TaNi₅(100) in C2/m, 15.2-Å-thick slab | HSE | density of states N(E) averaged over approximately E_F ± 0.2 eV: 0.374 states/eV per atom